DFT results

[PBEsol] SnGe in C2/m: density of states within about 0.2 eV of the Fermi level = 0.448 states/eV per atom
[r2SCAN] Rb2InH5 in P4/mmm, on the lattice of K2InH5: computed band gap = 1.7 eV